Crystal; Space group; Functional; Remark; Magnetic moment [μ_B/atom]
RbLuHfO4; Pbcm; HSEsol; -; 0.00
Mn4Co4BP3; Pm; r2SCAN; -; 1.17
K3LaF6; P-3m1; r2SCAN; -; 0.00
HS2Br3; P1; rev-vdW-DF2; -; 0.00
Yb2YF7; C2/c; r2SCANh; -; 0.00
RbBi2IF6; Cmmm; r2SCAN+rVV10; -; 0.00
NiAs-type vanadium(II) sulfide; P6_3/mmc; PBE; -; 0.00
brannerite UTi2O6; -; r2SCAN+U; the magnetic order is undecided; 0.22